Calculated properties

r2SCAN gives the (110) surface of LiFeIr2 in Fm-3m a work function of 4.4 eV.